First-principles data

According to r²SCAN, tetragonal BaTe3 [P-421m] has an atomic volume of 36.2 A^3/atom. At the r²SCAN level, hexagonal Ga2ZnCo3 [P6/mmm] (remark: the magnetic order is undecided) shows a maximum magnetic moment on an individual atom of 1.56 μB, a net magnetization of 0.00 T, a Fermi-level spin polarization magnitude of 0.00 % and an energy gain of the FM state over the most stable alternative spin configuration of -4 meV per magnetic atom.